Calculated properties

| Formula | Symmetry | System | Theory | Remark | Result |
|---|---|---|---|---|---|
| trigonal In2AlP2As | P3m1 | under biaxial strain of -4.5% in the (0001) plane, other dimensions fixed | GFN1-xTB (tight binding) | - | energy difference ΔE with respect to the unstrained lattice 54.76 meV per atom; mean in-plane stress σ∥ (positive = tensile) -8.817 GPa |
| chalcopyrite lithium indium telluride | - | - | r²SCAN+D3(BJ) | without LO-TO splitting | maximum zone-center phonon frequency (no LO-TO splitting) 334 cm^-1 |